Calculated properties

| formula | symmetry | method | result |
|---|---|---|---|
| V9Se8 | P1 | r²SCAN | second-order elastic constant C11 109 GPa; second-order elastic constant C12 18.4 GPa; second-order elastic constant C13 29.1 GPa; second-order elastic constant C22 147 GPa; second-order elastic constant C23 27.8 GPa; second-order elastic constant C33 125 GPa |
| Mg3Ba2Ge4 | C2/m | r²SCAN | second-order elastic constant C44 39.0 GPa; second-order elastic constant C55 33.2 GPa; second-order elastic constant C66 35.6 GPa; second-order elastic constant C15 -10.6 GPa; second-order elastic constant C25 5.7 GPa; second-order elastic constant C35 -0.6 GPa |
| pyrochlore Tc2Dy2O7 | - | r²SCAN | second-order elastic constant C11 338 GPa; second-order elastic constant C12 142 GPa; second-order elastic constant C44 107 GPa |
| GdPd2Si | Pnma | r²SCAN | second-order elastic constant C44 38.8 GPa; second-order elastic constant C55 62.2 GPa; second-order elastic constant C66 45.0 GPa |